compound  system  functional  remark  ground-state Bader charge of Ni [e]  net Bader charge of the core-ionized nickel atom, core-hole charge included [e]
bare (110) face of NiAl  surface Ni atom (bonded to 6 Al and 4 Ni, and to Si of the adsorbate; 0.1 Å below the adsorbate-free surface's top heavy atom) beside reacted SiCl4 (split into Cl3Si (on Al and Ni) and Cl (on Al and Ni)), surface coverage 1.08 nm⁻²  r2SCAN on r2SCAN+rVV10 geometries  other products may be lower  -1.90  -1.09